Q: What does HSE give for the neutral point defect V(Y) in AuSiY (space group P63/mmc) (24-atom cell, from the pure elements) (remark: doubtful: it includes the strain energy of another functional's geometry)?
A: The E_form is 4.48 eV.

Q: What does r²SCAN+SOC give for a neutral Pd vacancy in CaPd2Ag4 (space group I4/mmm) (28-atom cell, from the pure elements) (remark: doubtful: it includes the strain energy of another functional's geometry)?
A: The E_form is 1.52 eV.

Q: What does GGA-PBEsol give for the neutral point defect V(Co) in CoGa4Rh3 (space group P4/mmm) (32-atom cell, from the pure elements)?
A: The E_form is 0.43 eV.

Q: What does HSE give for the neutral point defect V(Sc) (next to 2 As, 3 Bi and 1 Sb) in ordered Sc2As0.5Sb0.5Bi (space group P2/m) (32-atom cell, from the pure elements) (remark: doubtful: it includes the strain energy of another functional's geometry)?
A: The E_form is 3.81 eV.

Q: What does GGA-PBEsol give for a neutral Cu vacancy (site 2 of 3) in AuCu5 (space group Cmmm) (36-atom cell, Au-rich)?
A: The E_form is 1.06 eV.

Q: What does r²SCAN give for a neutral O vacancy (site 2 of 3) in LiLa2ReO6 (space group P21/c) (40-atom cell, from the pure elements)?
A: The E_form is 5.07 eV.

Task: estimate the r²SCAN+D3(BJ)-ATM result for the neutral point defect V(O) (next to 1 Cu and 3 In) in AlCuIn4O8 (space group F-43m) (28-atom cell, from the pure elements).
Answer: E_form 3.78 eV

Task: estimate the PET-OMat-S (machine-learned potential) result for the neutral point defect C(i) in D019 Co3Pt (24-atom cell, from the pure elements).
Answer: E_form 0.98 eV

Task: estimate the optB88-vdW result for the neutral point defect V(W) (site 1 of 3) in NbS3Se5W3 (space group Cm) (24-atom cell, from the pure elements) (remark: doubtful: it includes the strain energy of another functional's geometry).
Answer: E_form 4.68 eV

Task: estimate the PET-MAD-S 1.6 (machine-learned potential) result for the neutral point defect V(Mo) (site 2 of 4) in AgMo7 (space group C2/m) (32-atom cell, Ag-rich).
Answer: E_form 2.83 eV

Q: What does MACE-MPA-0 (machine-learned potential) give for a neutral Fe vacancy (site 2 of 2) in Fe6GaGe (space group P-6m2) (24-atom cell, from the pure elements)?
A: The E_form is 0.97 eV.

Q: What does PET-OMAD-S (machine-learned potential) give for the neutral point defect H(i) in ordered CdS0.375Se0.375Te0.25 (space group Pm) (32-atom cell, from the pure elements) (remark: doubtful: the cell, or its vacuum, may be too small for this result)?
A: The E_form is 0.87 eV.